Calculations on Pb3F4Br2 (#164) with HSE06 yield an atomic volume of 24.3 Å³ per atom.

With PET-OMat-S (machine-learned potential), we obtain for Fe7Al2 (#164) (under 10 GPa) an atomic volume of 11.0 Å³ per atom.

With LDA, we obtain for KBrF6 (#166) an atomic volume of 14.5 Å³ per atom.

Calculations on Ga4N2AsSb (#115) with PBEsol yield an atomic volume of 17.6 Å³ per atom.